[LDA] ZrSiC2 (space group P6_3mc): directionally averaged hole effective mass (harmonic mean) = 0.696 m_0
[PBE+D3(BJ)] MgSn3O4 (space group P4mm): directionally averaged hole effective mass (harmonic mean) = 1.090 m_0
[PBE] HfSiO4 (space group Cmmm), under an applied pressure of 3 GPa: directionally averaged hole effective mass (harmonic mean) = 1.664 m_0
[r2SCAN] GeSc2Se2Te2 (space group I-4m2): directionally averaged hole effective mass (harmonic mean) = 0.215 m_0